Task: estimate the LAK on r2SCAN geometries result for bulk CdTe (F-43m) in which 3.12% of the tellurium sites are occupied by iodine (impurity density 4.5×10²⁰ cm⁻³) (ordered neutral dopants, r2SCAN+rVV10 lattice parameters of the pristine host, spin-orbit coupling neglected) (remark: the same calculation in HSE06 missed its lab check; the sampled k-points may miss some valleys).
Answer: E_F − E_V 2.365 eV, increase in the optical absorption threshold energy 1.067 eV, optical m* for n-type carriers 0.360 m_e and unscreened free-carrier plasma energy 1.31 eV

Q: What does HSE06 on r2SCAN geometries give for AlP:Se (F-43m, [Se] = 1.5×10²¹ cm⁻³, 6.25% of the P sublattice) (periodic dopants in charge state q = 0, undoped lattice parameters from r2SCAN, w/o SOC) (remark: this method missed its lab check)?
A: The E_F − E_V is 2.794 eV, the optical m* for n-type carriers is 0.425 m_e and the unscreened free-carrier plasma energy is 2.22 eV.

Q: What does TASK on r2SCAN geometries give for AlSb (F-43m) with Te on 6.25% of the Sb sites (1.1×10²¹ cm⁻³) (periodic array of neutral dopants, at the undoped r2SCAN+rVV10 lattice, no spin-orbit coupling) (remark: the same calculation in HSE06 missed its lab check; the sampled k-points may miss some valleys)?
A: The E_F − E_V is 2.345 eV, the optical m* for n-type carriers is 0.431 m_e and the unscreened free-carrier plasma energy is 1.85 eV.

Task: estimate the TASK on r2SCAN geometries result for GaP:S (F-43m, [S] = 1.5×10²¹ cm⁻³, 6.25% of the P sublattice) (periodic dopants in charge state q = 0, undoped lattice parameters from r2SCAN, w/o SOC) (remark: the same calculation in HSE06 missed its lab check; the sampled k-points may miss some valleys).
Answer: E_F − E_V 2.693 eV, optical m* for n-type carriers 0.406 m_e and unscreened free-carrier plasma energy 2.29 eV

Task: estimate the TASK on r2SCAN geometries result for In2O3 (Ia-3) with Sb on 1.56% of the In sites (4.8×10²⁰ cm⁻³) (periodic array of neutral dopants, site beside 6 O, at the undoped r2SCAN lattice, no spin-orbit coupling) (remark: the same calculation in HSE06 missed its lab check; the Fermi level is uncertain).
Answer: E_F − E_V 3.611 eV and increase in the optical absorption threshold energy 0.963 eV

Q: What does LAK on r2SCAN geometries give for bulk AlP (F-43m) in which 3.12% of the aluminum sites are occupied by tin (impurity density 7.6×10²⁰ cm⁻³) (periodic dopants in charge state q = 0, undoped lattice parameters from r2SCAN, w/o SOC) (remark: the same calculation in HSE06 missed its lab check)?
A: The E_F − E_V is 2.683 eV, the optical m* for n-type carriers is 0.480 m_e and the unscreened free-carrier plasma energy is 1.48 eV.

Q: What does TASK on r2SCAN geometries give for bulk ZnTe (F-43m) in which 3.12% of the tellurium sites are occupied by iodine (impurity density 5.6×10²⁰ cm⁻³) (ordered neutral dopants, r2SCAN+rVV10 lattice parameters of the pristine host, spin-orbit coupling neglected) (remark: the same calculation in HSE06 missed its lab check; the sampled k-points may miss some valleys)?
A: The E_F − E_V is 3.099 eV, the increase in the optical absorption threshold energy is 0.514 eV, the optical m* for n-type carriers is 0.279 m_e and the unscreened free-carrier plasma energy is 1.66 eV.

Q: What does LAK on r2SCAN geometries give for anatase TiO₂ (I41/amd) with a 1.56% Ta fraction on the Ti sublattice (4.6×10²⁰ cm⁻³) (periodic dopants in charge state q = 0, undoped lattice parameters from r2SCAN, w/o SOC) (remark: the same calculation in HSE06 missed its lab check)?
A: The E_F − E_V is 2.981 eV, the optical m* for n-type carriers is 0.804 m_e and the unscreened free-carrier plasma energy is 0.886 eV.

Q: What does HSE06 on r2SCAN geometries give for rhombohedral InGaZnO₄ (R3m) with V substituting for 11.1% of the Zn (1.4×10²¹ dopants per cm³) (crystalline, Ga and Zn in distinct layers, ordered neutral dopants, lattice constants fixed at pristine r2SCAN values, SOC neglected) (remark: this method missed its lab check)?
A: The E_F − E_V is 4.360 eV, the increase in the optical absorption threshold energy is 1.373 eV, the optical m* for n-type carriers is 0.451 m_e and the unscreened free-carrier plasma energy is 2.04 eV.

Q: What does TASK on r2SCAN geometries give for Zn₂SnO₄ (P₄₁₂₂) with substitutional W_Zn on 3.12% of Zn sites, 7.7×10²⁰ /cm³ (uncharged dopants in a regular array, each next to 6 oxygen atoms, r2SCAN lattice as before doping, point symmetry 2 at the dopant, SOC ignored) (remark: the same calculation in HSE06 missed its lab check)?
A: The E_F − E_V is 3.755 eV, the increase in the optical absorption threshold energy is 0.852 eV, the optical m* for n-type carriers is 0.423 m_e and the unscreened free-carrier plasma energy is 1.59 eV.

Task: estimate the LAK on r2SCAN geometries result for InSb (F-43m) with Te on 6.25% of the Sb sites (9.0×10²⁰ cm⁻³) (periodic array of neutral dopants, at the undoped r2SCAN+rVV10 lattice, no spin-orbit coupling) (remark: the same calculation in HSE06 missed its lab check; the sampled k-points may miss some valleys).
Answer: E_F − E_V 1.343 eV, increase in the optical absorption threshold energy 1.067 eV, optical m* for n-type carriers 0.215 m_e and unscreened free-carrier plasma energy 2.40 eV

Q: What does LAK on r2SCAN geometries give for P-4m2 Si₃Ge containing P_Si substitutional defects at 1.9×10²⁰ cm⁻³ (0.521% of all Si sites) (ordered alloy, neutral dopants repeated periodically, site with 4 Si neighbors, r2SCAN lattice constants of the undoped host, site symmetry -42m, SOC neglected) (remark: the same calculation in HSE06 missed its lab check; another form is close in energy, and other methods may prefer it; the sampled k-points may miss some valleys)?
A: The E_F − E_V is 1.121 eV, the optical m* for n-type carriers is 0.445 m_e and the unscreened free-carrier plasma energy is 0.764 eV.

Task: estimate the LAK on r2SCAN geometries result for MgZnO2 (Pmc21) with Cl on 3.12% of the O sites (1.3×10²¹ cm⁻³) (ordered alloy, periodic array of neutral dopants, site beside 2 Mg and 2 Zn, at the undoped r2SCAN lattice, site symmetry m, no spin-orbit coupling) (remark: the same calculation in HSE06 missed its lab check; another form is close in energy, and other methods may prefer it).
Answer: E_F − E_V 3.984 eV, increase in the optical absorption threshold energy 1.142 eV, optical m* for n-type carriers 0.511 m_e and unscreened free-carrier plasma energy 1.89 eV

Task: estimate the r²SCAN result for Sb-doped Si₃Ge (P-4m2, 0.521% of Si sites substituted, 1.9×10²⁰ cm⁻³) (chemically ordered alloy, supercell of neutral dopants, mm2 dopant site with 2 Si and 2 Ge nearest neighbors, lattice constants from undoped r2SCAN, SOC not included) (remark: the same calculation in HSE06 missed its lab check; another form is close in energy, and other methods may prefer it; the sampled k-points may miss some valleys).
Answer: E_F − E_V 0.766 eV, optical m* for n-type carriers 0.453 m_e and unscreened free-carrier plasma energy 0.757 eV

Task: estimate the LAK on r2SCAN geometries result for Ta-doped β-Ga₂O₃ (C2/m, 8.33% of Ga sites substituted, 3.2×10²¹ cm⁻³) (charge-neutral periodic doping, site bonded to 6 oxygen atoms, cell fixed to the undoped r2SCAN lattice, dopant site symmetry m, no spin-orbit interaction) (remark: the same calculation in HSE06 missed its lab check; dopant states pin the Fermi level, so the carrier count is an estimate).
Answer: E_F − E_V 4.961 eV, increase in the optical absorption threshold energy 1.718 eV, optical m* for n-type carriers 0.543 m_e and unscreened free-carrier plasma energy 2.23 eV